When Ba<sub>2</sub>Au<sub>3</sub>In<sub>4</sub>Ga (space group P-4m2) (-0.5% biaxial strain in the (100) plane) is calculated with r2SCAN meta-GGA, the length of lattice vector c is 11.09 angstrom, the density is 8.828 g/cm3, the average nearest-neighbor distance ⟨d<sub>NN</sub>⟩ is 2.939 angstrom, the shortest In–neighbor distance in the first coordination shell is 2.736 angstrom, the maximum first-shell In–neighbour separation r<sub>max</sub> is 2.822 angstrom and the out-of-plane strain ε<sub>⊥</sub> for the (100) orientation is 0.480 %.

We ran r2SCAN+D3(BJ) on SnS<sub>2</sub> (space group P6<sub>3</sub>/mmc) (remark: doubtful: two programs disagree under rev-vdW-DF2) and found that its length of lattice vector c is 12.33 angstrom.